First-principles data

- Zn$_3$Ni (Cm), (111) surface, spin-unpolarized: r²SCAN surface energy σ 1.41 J m⁻²
- Sc2WAl3 (Cmcm), (001) surface: r²SCAN surface energy σ 1.82 J m⁻²
- ZrCu4Al (F-43m), (311) surface: r²SCAN surface energy σ 1.68 J m⁻²
- NdFe₂Si₂ (001) (I4/mmm, tetragonal): r²SCAN surface energy σ 1.79 J m⁻²